First-principles data

Calculations on H-type lanthanum disilicate (+0.8% uniaxial strain along [010]) with r2SCAN yield a calculated bandgap of 5.35 eV.

Calculations on Ti3Ga5 in Pmmm with PBEsol+DMFT yield a calculated bandgap of 0.00 eV.

With HSE06, we obtain for Pb2S3 in P21/c a calculated bandgap of 0.69 eV.

With HSE06, we obtain for RuGaF6 in R-3 a calculated bandgap of 2.79 eV.

Calculations on inverse perovskite Sr3GeO in Pnma with HSE06 (remark: doubtful: the k-mesh, or the interpolation on it, may be too coarse) yield a calculated bandgap of 0.86 eV.

Calculations on BaLaZnNbO6 in P1 (-3% uniaxial strain along [001]) with PBEsol yield a calculated bandgap of 3.17 eV.

With DD-RSH-CAM, we obtain for C6H10N4O in P-1 (at 0.5 GPa) a calculated bandgap of 7.43 eV.

Calculations on Mn2GeBr6 in P-31m (P-31m order with 67% unlike pairs) with rev-vdW-DF2 yield a calculated bandgap of 1.71 eV.

Calculations on a sheet of Ge2SeTe (+0.75% biaxial strain in its plane) with HSE06 yield a calculated bandgap of 1.39 eV.

With PBE0, we obtain for Sc2GeS4 in Fd-3m a calculated bandgap of 2.04 eV.

Calculations on Ca4Mg2As2BiSb in Cm with PBEsol+D3 yield a calculated bandgap of 0.94 eV.

Calculations on cubic SrSnO3 in Pm-3m (+3% biaxial strain in the (111) plane) with BLYP+D3(BJ) yield a calculated bandgap of 0.00 eV. As measured, unstrained SrSnO3 (orthorhombic perovskite, Pnma) has a band gap of 4.27 eV (indirect).

With PBEsol+DMFT, we obtain for Ir2CoRuSi2 in P3m1 a calculated bandgap of 0.00 eV.

Calculations on orthorhombic silicon disulfide (+1% uniaxial strain along [001]) with LC-ωPBE yield a calculated bandgap of 9.21 eV.

Calculations on La3IrNi2Pb3 in P-62m (-2.25% biaxial strain in the (0001) plane) with HSE06 yield a calculated bandgap of 0.00 eV.

Calculations on ZrSe2 in P4/nmm with r2SCAN yield a calculated bandgap of 0.63 eV. Experimentally, ZrSe2 (phase not stated) has a band gap of 1.2 eV (single crystal, 298 K, indirect, E perpendicular to c, optical transmission).